Simulation summary

When cubic perovskite SrNbO3 [Pm-3m] is calculated with DFT-PBE, the arithmetic mean of the Voigt and Reuss shear moduli is 88.25 GPa, the E_VRH is 227.0 GPa, the single-crystal elastic constant C11 is 356.2 GPa, the single-crystal elastic constant C12 is 86.89 GPa, the single-crystal elastic constant C44 is 66.09 GPa and the Poisson's ratio from the Hill-averaged bulk and shear moduli is 0.286.
We ran rev-vdW-DF2 on CrAlO2Cl2 [Pmm2] (-1.5% uniaxial deformation along [010]) and found that its atomic volume is 15.3 Å^3/atom.
We ran DFT-PBE on zirconium nitride (ZrN) [P63/mmc] and found that its DOS within ~0.2 eV of EF is 0.346 states/eV per atom and its average Fermi velocity is 5.676 10⁵ m/s.
When Hf2ZrCN2 [I4/mmm] (-2.4% biaxial strain in the (001) plane, other dimensions held) is calculated with PET-MAD-S 1.6 (machine-learned potential), the E_strain is 27.68 meV/atom and the average of the two in-plane principal stresses (tension taken as positive) is -16.66 GPa.